DFT results

Crystal  System  Method  Remark  Result
free-standing (111) slab of polar orthorhombic (Pca21) ZrO2 with 5 cation layers  polar axis c, with 1 × (O replaced by 2 F) on each face per 46 Å² cell  LDA on r²SCAN+rVV10 geometries  not checked against measurements; includes the effect of the field from its faces' net charge; it may have no barrier to the lower form; only metastable  surface excess energy per unit area, averaged over the top and bottom surfaces and referenced to the crystal and free HF and H2O at 0 K 0.672 J m-2; total energy referenced to the monoclinic (P21/c) bulk crystal and isolated HF and H2O at T = 0 K 232.0 meV per cation; oxygen-to-fluorine substitution energy of the bare film per O replaced by 2 F (reactant HF, byproduct H2O, negative if favorable) -2.462 eV
a free-standing (111) film of 5 cation layers cut from cubic P-43m HfO2  with 4 H2O taken up on each face per 44 Å² cell  PBEsol on r²SCAN+rVV10 geometries  not checked against measurements; the film left that phase as it relaxed, and what it became depends on the search  surface excess energy per unit area relative to the parent crystal and gaseous H2O at 0 K, averaged over both sides -0.478 J m-2; E_form from bulk monoclinic P21/c and free molecular H2O at 0 K 23.3 meV per cation
free-standing (001) slab of polar orthorhombic (Pca21) Hf0.5Zr0.5O2 with 6 cation layers  polar axis c, Hf and Zr in alternate planes, at +1.5% biaxial strain, bare, faces named by its polarization as cut  LDA on r²SCAN+rVV10 geometries  not checked against measurements; the film left that phase as it relaxed, and what it became depends on the search  surface excess energy per unit area, averaged over both sides and referenced to the equally strained crystal 1.617 J m-2; energy with respect to strain-free monoclinic bulk (P21/c) 547.5 meV per cation; electron potential energy in vacuum outside the positive polar surface minus that outside the negative one 0.00 eV